DFT results

monoclinic Al2In2As2SbP in Pm, -1% biaxial strain in the (100) plane
functional: DFT (PBE)
calculated Eg (direct): 0.327 eV